When Ta6AgAl (Pm-3) (+0.75% biaxial strain in the (001) plane) is calculated with PET-OMat-S (machine-learned potential), the mean atomic volume is 18.0 Å³ per atom. We ran SevenNet-0 (machine-learned potential) on GeSi9 (R3m) and found that its mean atomic volume is 20.7 Å³ per atom. We ran PET-OMAD-S (machine-learned potential) on ordered In0.5Ga0.5Sb (P3m1) and found that its lowest optical-branch frequency at the BZ center (negative for an imaginary mode) is 24.33 cm-1. We ran HSE06@PBE on a freestanding sheet of BiSbTe3 (+0.8% biaxial strain in its plane) and found that its ionization potential (IP) is 5.31 eV. When TaNbRu6 (P4/mmm) (+1.6% biaxial strain in the (001) plane) is calculated with PET-MAD-S 1.6 (machine-learned potential), the mean atomic volume is 14.7 Å³ per atom. When EuRhSi (Pnma) is calculated with PBE+U, the net spin moment is 2.38 Bohr magnetons per atom. When NbTiS4 (P-6m2) is calculated with PBE+D3(BJ), the mean atomic volume is 18.5 Å³ per atom. We ran PBE+U on NbV3O8 (Cm) and found that its formation energy is -2.64 eV per atom.